DFT results

| Crystal | Case | Functional | Remark | Single stable charge state over the full range of EF in the Si gap [e] |
|---|---|---|---|---|
| regular Si atom (as a self-trapping site) near the interface of HfO2/SiO2 on Si(001) | 0.2 Å deep in amorphous HfO₂ from its first interface with SiO₂, interface 2, site bonded to 4 O | r2SCAN | one site in one model; shallow levels aren't counted | 0.00 |
| an O vacancy with added H and F near the interface of SiO2 on Si(001) (model 2) | 0.8 Å into the Si from interface 1 | r2SCAN | one site in one model; shallow levels aren't counted | 0.00 |
| an O vacancy with added 2 H near the interface of Si4O5N2 on Si(001) | 1.5 Å into the amorphous Si4O5N2 from interface 1 | HSE06 | one site in one model; shallow levels aren't counted | 0.00 |